Calculated properties

monoclinic Pt2NiCuAl6 in Cm, (010) slab, 8.3 Å film; GAM (remark: doubtful); density of states N(E) averaged over approximately EF ± 0.2 eV: 0.406 states/eV per atom
trigonal Pd2SnSe3 in P-3m1, (0001) slab, 15.0 Å film; DFT-PBEsol; density of states N(E) averaged over approximately EF ± 0.2 eV: 0.543 states/eV per atom